Calculated properties

Formula  Space group  Case  Functional  Remark  Principal ¹³C hyperfine value (smallest in size) [MHz]  Principal ¹³C hyperfine value (middle in size) [MHz]  Principal ¹³C hyperfine value (largest in size) [MHz]  Core-polarization part of the isotropic ¹³C hyperfine coupling [MHz]
4H-carborundum  P63mc  O–vacancy defect pair (O_{i}–V_{Si}), 4H polytype, charge +1, spin 1/2, on the hexagonal site of Si, about Cs symmetry, nucleus: C with 4 Si at 1.88 to 1.89 Å, 2.88 Å from the atom with the most spin, mean of 2 alike  HSE06  a lower, rearranged state exists  15.2  15.4  27.7  -3.97
C (carbon)  Fd-3m  substitutional Cu (Cu_{C}), charge -2, spin 1/2, about Cs symmetry, nucleus: C with 4 C at 1.49 to 1.56 Å, 2.6 Å from the atom with the most spin, mean of 3 alike  HSE06  -  -13.4  -14.9  -15.6  1.73
alpha-quartz silicon(IV) oxide  P3221  Cu–C defect pair (Cu_{i}–C_{O}), charge +1, spin 1, about C1 symmetry, nucleus: C with 2 Si at 1.79 Å and 1 Cu at 1.90 Å, part of the defect and with the most spin  HSE06  the ground state is unsure  10.2  62.1  114  -57.8
AlN (aluminium nitride)  -  H–C defect pair (H_{i}–C_{N}), charge -1, spin 1/2, about Cs symmetry, nucleus: C with 1 H at 1.76 Å and 4 Al at 1.91 to 1.96 Å, part of the defect, 1.76 Å from the atom with the most spin  HSE06  this charge is never the stable one  84.8  85.4  154  -24.4
Si (elemental silicon)  -  C–In defect pair (C_{i}–In_{Si}), charge 0, spin 1/2, about Cs symmetry, nucleus: C with 3 Si at 1.80 to 1.83 Å, part of the defect and with the most spin  HSE06  sensitive to the k-mesh; rough, as it's sensitive to the k-mesh  6.93  8.19  154  -58.2
h-BN  P63/mmc  C on N's site, at the measured lattice, charge 0, spin 1/2, about D3h symmetry, nucleus: C with 3 B at 1.51 Å, part of the defect and with the most spin  HSE06  -  -26.2  -26.2  138  -60.6
zinc-blende GaAs  F-43m  interstitial C, charge +1, spin 1/2, about C2v symmetry, nucleus: C with 1 Ga at 1.90 Å and 2 As at 1.92 Å, part of the defect and with the most spin  HSE06  -  42.8  44.1  227  -73.3
monoclinic zirconium(IV) oxide  -  H–C defect pair (H_{i}–C_{O}), charge 0, spin 1/2, on the O site with 3 Zr at a mean 2.09 Å, about C1 symmetry, nucleus: C with 1 H at 1.10 Å and 3 Zr at 2.20 to 2.33 Å, part of the defect and with the most spin  HSE06  this charge is never the stable one  -11.0  -14.4  176  -72.3
sapphire (aluminum(III) oxide)  -  vacancy–C defect pair (V_{O}–C_{O}), charge +1, spin 1/2, about C1 symmetry, nucleus: C with 4 Al at 1.87 to 2.08 Å, part of the defect and with the most spin  HSE06  -  -23.1  -27.6  171  -75.7
monoclinic gallium sesquioxide  -  N–C defect pair (N_{O}–C_{O}), charge 0, spin 1/2, on the O site with 3 Ga at a mean 1.87 Å and the O site with 3 Ga at a mean 1.87 Å, about Cs symmetry, nucleus: C with 1 N at 1.43 Å and 3 Ga at 2.01 to 2.06 Å, part of the defect and with the most spin  HSE06  this charge is never the stable one  -7.32  -9.55  138  -55.4
m-hafnium(IV) oxide  -  Si–C defect pair (Si_{Hf}–C_{O}), charge +3, spin 1/2, on the O site with 3 Hf at a mean 2.08 Å, about C1 symmetry, nucleus: C with 2 O at 1.33 to 1.38 Å, 1 Si at 1.84 Å and 1 Hf at 2.71 Å, part of the defect and with the most spin  HSE06  -  65.8  66.8  232  -60.9